Simulation summary

crystal, symmetry, theory, result
CaPb2I6, P-31m, hybrid DFT (HSE06), calculated direct gap Eg^dir 3.41 eV
CsCuH2, C2/c, DFT (r2SCAN), formation enthalpy -0.21 eV atom⁻¹
YRh3H, Pm-3m, r2SCAN with the coupling to phonons, r2SCAN Sommerfeld coefficient 11.57 mJ/(mol K²)
Pb2CO3F2, "C2, #5", r2SCAN+rVV10, mass per unit volume 7.29 g/cm3; energy above the convex hull of competing phases 50 meV atom⁻¹; atomization energy per atom 4.92 eV atom⁻¹